Calculated properties

With B2GP-PLYP-D3(BJ)//ωB97X-D3(BJ), we obtain for the gas-phase dissociative ionization e⁻ + SeI2 → SeI⁺ + I + 2 e⁻ (remark: not checked against measurements) a thermochemical threshold at 0 K of 10.21 eV.
Calculations on the gas-phase DEA process e⁻ + Hf(NH2) → Hf + NH2⁻ with ωB97M-V//ωB97X-D3(BJ) (remark: not checked against measurements; an atom's spin-orbit lowering may be too small) yield a thermochemical threshold at 0 K of 3.73 eV.